Simulation summary

formula & symmetry & case & method & site spin magnetisation (Voronoi-cell integration) [electrons] \\
\hline
beta-Si3N4 & P63/m & C on N's site next to C on Si's site, charge +2, spin 1/2, on the N site with 3 Si at a mean 1.73 Å, about Cs symmetry, nucleus: Si with 3 N at 1.73 to 1.77 Å and 1 C at 1.95 Å, 1.95 Å from the atom with the most spin & PBEsol on HSE06 geometries & -0.006 \\